First-principles data

Formula	Symmetry	System	Theory	E_surf [J m-2]
rock-salt CsH	Fm-3m	(110) surface, ending in half a plane of CsH over CsH	r2SCAN+rVV10	0.2